We ran r2SCAN+rVV10 shifted to the HSE06 gap on CH₅NaO₆P₂ (P2₁/c) and found that its long-wavelength limit of the optical refractive index n∞ is 1.56, its optical permittivity ε_opt is 2.44, its refractive index at a wavelength of 589 nm is 1.57, its long-wavelength birefringence is 0.042, its double refraction for 589 nm light is 0.044 and its Abbe value is 77. We ran r2SCAN meta-GGA on AgAuNb₂Se₄ (P3̄m1) and found that its interband threshold energy Eib is 0.60 eV, its αs (opaque sample) is 62 %, its luminous transmittance of a 10 nm thick film is 48 %, its width of the hyperbolic region is 0.00 eV and its mean imaginary dielectric constant ε₂ due to interband transitions at wavelengths of 800 to 2500 nm is 8.7.